Computed values

* HfZr2Zn3(110) surface (space group No. 123), 7.0 Å film: AM05 (remark: doubtful: it includes the strain energy of another functional's geometry) E_surf 2.13 J/m^2
* Na2CdSnCl6 (space group No. 146), neutral vacancy on the sodium sublattice (site 2 of 2), 40-atom cell: N12 calculated maximum bandgap in the neighbourhood of the Fermi energy 2.605 eV, calculated energy separation between the highest filled and lowest empty states 0.000 eV
* Nb2VAu(110) surface (space group No. 123), 6.8 Å film: r2SCAN+SOC calculated energy band gap 0.00 eV
* wurtzite-stannite Cu2ZnSiS4, antimony dopant on a zinc site, 1 in 4: DFT (LDA) calculated energy separation between the highest filled and lowest empty states 0.041 eV
* Cu2SiS3 (space group Cmc21), (110) surface, 5.4 Å film: r2SCAN+D4 E_surf 0.55 J/m^2
* LaTl2BiSe4 (space group P2/m): PET-OMat-S (machine-learned potential) incompressibility 35 GPa
* Mg14YMn (space group No. 187), neutral vacancy on the magnesium sublattice (next to 10 Mg and 2 Y), 32-atom cell, from the pure elements: DFT-PBEsol formation energy E_f 0.90 eV
* Cd5HgTe6 (space group No. 157): MVS electron effective mass 0.16 m_0
* VWAl (space group P3m1), (11-20) surface, 10.8 Å film: DFT-r2SCAN E_surf 2.69 J/m^2
* L10 FeNi (space group P4/mmm), (110) surface, 5.2 Å film: DFT-PBEsol D(E) averaged from about 0.2 eV below to about 0.2 eV above E_F 1.035 states/eV per atom, spin polarisation in the vicinity of the Fermi level -57.82 %, maximum local spin moment 2.923 μB
* SrHfIr2Al(100) surface (space group No. 119), 4.2 Å film: DFT-r2SCAN E_surf 1.40 J/m^2
* rhombohedral In2O3(0001) surface, 9.7 Å film: WC calculated energy band gap 1.45 eV; vs experiment: bulk In2O3 (corundum type, R-3c): band gap 3.0 eV (approximate)
* Hf2Zr3C2N3 (space group No. 139): PET-OMat-S (machine-learned potential) C44 136.4 GPa, Hill-averaged Poisson ratio 0.229, v_L (polycrystal) 6.894 km/s, transverse elastic wave velocity in the polycrystal 4.088 km/s, θ_D from the mean sound velocity 583.8 K
* As2Te3 (space group P-1), P substituting for As, 1 in 14: PBE0 calculated maximum bandgap in the neighbourhood of the Fermi energy 1.038 eV, calculated energy separation between the highest filled and lowest empty states 1.038 eV; vs experiment: undoped As2Te3 (amorphous): optical gap 0.82 eV (298 K, Tauc gap)
* YB (space group No. 166), gallium dopant on a boron site, 1 in 14: vdW-DF2 D(E) averaged from about 0.4 eV below to about 0.4 eV above E_F 0.765 states/eV per atom
* CoPTe(010) surface (space group No. 14), 14.4 Å film: WC (remark: doubtful: it includes the strain energy of another functional's geometry) E_surf 1.22 J/m^2